DFT results

dititanium nitride (R-3m, no. 166), (11-20) surface plane, film thickness 7.5 Å
functional: PBEsol
surface energy σ: 3.0 J/m2

AgInSn (Cm, no. 8), (010) surface plane, film thickness 4.3 Å
functional: PET-OMat-S (machine-learned potential)
surface energy σ: 0.4 J/m2

Ni3S2 (R32), (0001) surface, 9.3 Å film
functional: r²SCAN
remark: doubtful: it includes the strain energy of another functional's geometry
surface energy σ: 1.4 J/m2

Cs2ClBr (R-3m, no. 166), (10-10) surface plane, film thickness 4.4 Å
functional: PET-OMAD-S (machine-learned potential)
surface energy σ: 0.2 J/m2

palladium monosilicide (Pmmn, no. 59), (001) surface plane, film thickness 20.0 Å
functional: PBEsol
surface energy σ: 1.2 J/m2

Ni3Al4 (C2/m), (001) surface, 12.4 Å film
functional: r²SCAN
remark: doubtful: it includes the strain energy of another functional's geometry
surface energy σ: 2.3 J/m2

Au3AgIn (P3m1, no. 156), (11-20) surface plane, film thickness 9.2 Å
functional: PBEsol
remark: doubtful: it includes the strain energy of another functional's geometry
surface energy σ: 0.8 J/m2

molybdenum (Im-3m, no. 229), (001) surface plane, film thickness 9.4 Å
functional: LDA
remark: doubtful: it includes the strain energy of another functional's geometry
surface energy σ: 3.6 J/m2
expt.: Mo (Im-3m): mean surface energy = 1.96 J/m² (at melting point)